We ran rev-vdW-DF2//r2SCAN+rVV10 on the etch step (*O)SiF3 + HCl(g) → *OH + SiClF3(g) (HCl breaking the last Si-O back bond; once the site has reacted with 2 HF) on α-cristobalite SiO$_2$(101) with a surface NH$_2$ density of 4.9 nm⁻² (1.63 nm² supercell) (remark: not checked against measurements; a better way to the gas may need less; the surface is metastable, as it has a lower form) and found that its desorption energy of the gaseous product is 0.40 eV.